First-principles data

Compound	Symmetry	System	Theory	Result
tetragonal Cr1 O4 Ta1	I4_1md	-	r²SCAN+U	net moment 0.0 μB/atom
Ti3IrO	Cmcm	(130) surface	r²SCAN	adsorption energy of F by r2SCAN -2.688 eV
tetragonal Be1 Se3 Zn2	I-4m2	-	r²SCAN+rVV10	shear modulus 36 GPa; Young's modulus 93 GPa
orthorhombic ordered Sb2Se1.5S1.5	Pmc2_1	point defect P(i)	r²SCAN+rVV10, against HSE06's band edges	defect's donor level, below the conduction-band bottom 0.41 eV; defect's acceptor level, above the valence-band top 1.08 eV; defect's deepest level, from the nearer band edge 0.65 eV
AgBi2S3Cl	P21/m	-	HSE	calculated band gap 1.4 eV
tetragonal Ba1 O6 Ti4	P4/mmm	-	r²SCAN	volume 12 Å³/atom
LaCrAsO	P4/nmm	neutral O vacancy	r²SCAN	change of the net moment by a vacancy 0.00 μB
orthorhombic Ca1 Cd2 Pd1	Pnma	-	r²SCAN	calculated band gap 0.0 eV
BaTiTeO6	P-31c	-	HSE	calculated band gap 4.3 eV
monoclinic Cu2 S1 Se2 Sn1	Cc	-	r²SCAN	volume 22 Å³/atom
1T-HfTe2	P-3m1	-	optB88-vdW	net moment 0.0 μB/atom
tetragonal Ni3 Pt4 Zn1	I4/mmm	-	r²SCAN	bulk modulus 219 GPa
orthorhombic Fe1 Ir2	Immm	dilute limit of Ru doping	r²SCAN	heat of solution of Ru -0.24 eV; heat of solution of Ru at saturation -0.15 eV; change of volume by one atom of Ru 1.7 Å³
tetragonal Co4 Fe3 Si1	P4/mmm	-	r²SCAN	bulk modulus 208 GPa
Ni3Sn	P63/mmc	-	GGA-PBEsol	shear modulus 76 GPa; Young's modulus 202 GPa
trigonal Rh1 Ti1 Zn1	P-3m1	(10-10) facet	r²SCAN	work function 4.5 eV